Crystal; Space group; Case; Functional; Remark; Result
reaction Ti(N(CH3)2)Cl2* → Ti(N(CH3)2)Cl* + Cl* on Si-terminated C54-TiSi2(111); -; -; rev-vdW-DF2; this method puts whole depositions too far uphill; energy change of the surface reaction, each species adsorbed on its own 0.28 eV
InGaZnO₄ in the amorphous state; -; "Zn atom (bonded to 5 O; to 6 O without the defect; 3.25 Å from the defect) at interstitial H (charge +1; as a hydroxyl; nearest metals Ga at 2.4 Å, In at 2.6 Å, Ga at 2.8 Å, Ga at 2.9 Å and Zn at 3.0 Å)"; r2SCAN; "not checked against measurements; a learned potential made the glass; includes a lasting rearrangement of the glass; without the cell's charged background, about 0.2 eV higher per unit of positive charge; with the core hole its sign may differ"; "Zn 1s binding energy shift in the initial-state approximation, relative to the Zn mean in the pristine film 0.00 eV; Zn 1s BE shift (initial state only, same atom, defective minus pristine) 0.49 eV"
a-SiCN:H (39 at.% H, Si₃₆N₂₂C₂₈H₅₄); -; reaction Si-N + NH3 → Si-NH2 + H-N of one molecule with one Si-N bond, attack on Si (linked to 3 N, 1 C) with N leaving (linked to 1 H, 2 Si, at 118° and 128° to the breaking bond), for one representative linkage of 1.72 Å; r2SCAN+rVV10; "this method missed its lab check on reaction energies; the glass is a bond-switching model; other bonds change too"; reaction energy relative to the gas-phase molecule and the pristine glass (negative = exothermic) 0.72 eV
a-Al₂O₃ with F at an areal density of 7.2 × 10¹⁴ cm⁻²; -; etch step HCl(g) → Cl (on 1 Al) + H (on 1 O) (HCl splitting its H-Cl bond, starting over Al and O), 1.11 nm² surface cell; r2SCAN+rVV10; "a surface atom is also pulled from its site; one patch of a glass that a learned potential made; the product has a lower form; the surface is metastable, as it has a lower form; charges from the smooth valence density"; summed Bader partial charge of the atoms supplied by the gas (after reaction, before product desorption) -0.13 e
Y-doped wurtzite Al₀.₇₅Sc₀.₂₅N with Y on 8.33% of cation sites; -; (0001) film, in-plane biaxial strain +3%, a single quasi-random Al₃₂Sc₁₂Y₄N₄₈ configuration; r2SCAN+rVV10; -; "mass density ρ 3.505 g/cm^3; effective frequency of polar phonons polarized perpendicular to c 559 1/cm; ω_eff,∥ of the polar phonons (∥ c) 427 1/cm"
gaseous AuMe2; -; name: dimethylgold; CCSD(T)//ωB97X-D3(BJ); not checked against measurements; "IE_v 8.26 eV; AIE 7.34 eV; EA_vert 1.79 eV; AEA 2.79 eV; first VDE of the corresponding monoanion 3.37 eV"
a-SiO₂ (4.1 OH/nm²); -; reaction O-H* + Ru(EtCp)(dmpd) → O-Ru(EtCp)* + Hdmpd (Ru(EtCp)(dmpd) = (2,4-dimethylpentadienyl)(ethylcyclopentadienyl)ruthenium), 1.45 nm² supercell; optB88-vdW//r2SCAN+rVV10; "r2SCAN+rVV10 missed its lab check on barriers; an approximate top, which may be no true saddle; one patch of a glass that a learned potential made; the slab has a lower form"; "activation barrier relative to the adsorbed state 0.61 eV; E_TS relative to the separated reactants -0.83 eV"
initially bare Pt(111), after adsorbing 15.0 H per nm²; -; 0.80 nm² cell; r2SCAN+rVV10; "a rebuilt layer, which a real surface needn't reach; from a provisional projection; r2SCAN+rVV10's magnetism here may be an artefact"; "mean ICOHP per H–Pt bond, added H with 1 Pt neighbours -3.88 eV; mean BO(H–Pt) by ICOBI, added H bonded to 1 Pt 0.65"
isolated system of one neutral neon atom and one neutral tantalum atom; -; classical trajectories on the repulsive branch of the lowest potential curve found, at the stated c.m. energy; scalar-relativistic ωB97M-V; not checked against measurements; "momentum transfer cross-section σ_mt at a collision energy of 100 eV 3.28 Å²; momentum transfer cross-section σ_mt at a collision energy of 300 eV 1.95 Å²; momentum transfer cross-section σ_mt at a collision energy of 1000 eV 1.02 Å²; momentum transfer cross-section σ_mt at a collision energy of 3000 eV 0.509 Å²"
W(CH₂)* → W* + CH₂* on the W(110) surface; -; -; optB88-vdW//rev-vdW-DF2; this method puts whole depositions too far uphill; energy change of the surface reaction, each species adsorbed on its own -0.41 eV
4-layer stack of InSe in AbbA BccB CaaC AbbA stacking; -; planes listed from the bottom, A/B/C for anions, doped via symmetric top and back gates, Fermi-Dirac smearing of 300 K, atomic coordinates frozen; rev-vdW-DF2 with spin-orbit coupling; "not checked against measurements; rough if the carriers fill a light pocket"; "electron chemical potential referenced to the valence band maximum (VBM) at a hole density p_2D = 3×10¹³ cm⁻² 1 meV; electron chemical potential referenced to the valence band maximum (VBM) at a hole density p_2D = 1×10¹³ cm⁻² 39 meV; electron chemical potential referenced to the valence band maximum (VBM) at a hole density p_2D = 0.3×10¹³ cm⁻² 74 meV; Fermi-level offset E_F − E_c at an n-type sheet carrier concentration of 0.3×10¹³ cm⁻² 73 meV; Fermi-level offset E_F − E_c at an n-type sheet carrier concentration of 1×10¹³ cm⁻² 154 meV; Fermi-level offset E_F − E_c at an n-type sheet carrier concentration of 3×10¹³ cm⁻² 407 meV"
zinc-blende GaP; F-43m; Mo on Ga's site; r2SCAN; -; "minimum Mo–P interatomic distance in charge state +1 2.38 Å; molybdenum displacement from the lattice site in the +1 charge state 0.08 Å; minimum Mo–P interatomic distance in charge state 0 2.36 Å; molybdenum displacement from the lattice site in the 0 charge state 0.04 Å; minimum Mo–P interatomic distance in charge state -1 2.32 Å; molybdenum displacement from the lattice site in the -1 charge state 0.00 Å"